RuH* → Ru* + H* on Ru(0001); harmonic transition-state theory on r2SCAN+rVV10//rev-vdW-DF2 (remark: the same calculation in rev-vdW-DF2 missed its lab check on barriers); log10 of the forward rate constant in s⁻¹ (200 °C): 11.7; log10 of the forward rate constant in s⁻¹ (300 °C): 12.0; log10 of the forward rate constant in s⁻¹ (400 °C): 12.2; log10 of the backward rate constant in s⁻¹ (300 °C, per site at unit coverages): 10.0